Calculated properties

Crystal; Symmetry; System; Method; Result
Cs3Ag2NpBr9; P-3m1; 237Np Mössbauer spectrum; r²SCAN; isomer shift against NpAl2 (Np) 2 mm/s
BeBr4RbTl; P2_1/m; -; r2SCAN+rVV10; "hole mass (along b) 1.5 m_e; hole mass (at 3° from [101]) 1.9 m_e; hole mass (at 20° from a) 6.1 m_e"
CoI4Rb2; P2_1/m; -; r2SCAN+U+rVV10; Curie Weiss temperature -13 K
CsF6N; R-3m; -; r²SCAN; "electron mass (in the ab plane) 2.1 m_e; electron mass (along c) 1.9 m_e"
AcAlO6Te; P-31c; -; r²SCAN; formation energy -2.60 eV/atom
CInNd3; Pm-3m; -; r²SCAN; "shear modulus 49.7 GPa; Young's modulus 120 GPa; Poisson ratio 0.21; density 6.87 g/cm³; hydrostatic bulk modulus 67.8 GPa; universal anisotropy index 0.00"
CrI4Tl; C2/c; -; r2SCAN+U+rVV10; "nearest neighbours (Cr–I) 2.72 Å; nearest neighbours (Tl–I) 3.34 Å"
Co4FeNi8; C2/m; -; r²SCAN; formation energy -0.02 eV/atom